DFT results

formula, method, result
MgGeP₂(001) (I4̄2d)/ZnSnAs₂(100) (I4̄2d) interface, r2SCAN+rVV10, min. cross-interface atomic distance 2.33 angstrom
Cmcm VB(001) on Pnma GeS(100), r2SCAN+rVV10, smallest cross-interface atomic separation 1.89 angstrom; interface dipole potential 0.32 eV
CuAl₂(110) (I4/mcm)/Nb₂O₅(100) (C2/c) interface, r2SCAN+rVV10, smallest cross-interface atomic separation 1.77 angstrom; interface dipole potential -0.46 eV
TiRu(100) (Pm3̄m)/CdTe(100) (F4̄3m) interface, r2SCAN+rVV10, smallest cross-interface atomic separation 2.66 angstrom; interface dipole potential -0.51 eV
Fm-3m Cu(111) on I41/amd TbPO4(100), r2SCAN+rVV10, smallest cross-interface atomic separation 2.02 angstrom; interface dipole potential 0.39 eV
I4/mmm NbPd3(001) on I-4 Hg2GeSe4(001), r2SCAN+rVV10, smallest cross-interface atomic separation 2.47 angstrom; interface dipole potential -0.27 eV
TlBr(100) (Pm3̄m)/Cu₃TaS₄(100) (P4̄3m) interface, r2SCAN+rVV10, smallest cross-interface atomic separation 2.36 angstrom
P63/mmc La(0001) on P-3m1 Ge2Sb2Te5(0001), r2SCAN+rVV10, smallest cross-interface atomic separation 3.02 angstrom; interface dipole potential -1.08 eV
Au(111) (Fm3̄m)/GdNbO₄(010) (C2/c) interface, r2SCAN+rVV10, smallest cross-interface atomic separation 2.50 angstrom; interface dipole potential 0.55 eV
Pm(0001) (P6₃/mmc)/CaF₂(111) (Fm3̄m) interface, r2SCAN+rVV10, smallest cross-interface atomic separation 2.44 angstrom; interface dipole potential 1.41 eV
Tl(101̄0) (P6₃/mmc)/InN(101̄0) (P6₃mc) interface, r2SCAN+rVV10, smallest cross-interface atomic separation 2.34 angstrom; interface dipole potential -1.08 eV
C2/c Pd5B2(100) on I-42d CuAlSe2(103), r2SCAN+rVV10, smallest cross-interface atomic separation 2.45 angstrom; interface dipole potential -1.32 eV
ZrN(100) (Fm3̄m)/Ga₂O₃(011̄2) (R3̄c) interface, r2SCAN+rVV10, smallest cross-interface atomic separation 2.07 angstrom; interface dipole potential -1.45 eV
Os(101̄0) (P6₃/mmc)/BaZrO₃(100) (Pm3̄m) interface, r2SCAN+rVV10, smallest cross-interface atomic separation 2.14 angstrom; interface dipole potential 1.34 eV
Rh(110) (Fm3̄m)/Ba₃V₂O₈(011̄2) (R3̄m) interface, r2SCAN+rVV10, smallest cross-interface atomic separation 2.04 angstrom; interface dipole potential 1.23 eV
Fe(110) (Im3̄m)/4H SiC(101̄0) interface, r2SCAN+rVV10, smallest cross-interface atomic separation 2.02 angstrom; interface dipole potential 0.18 eV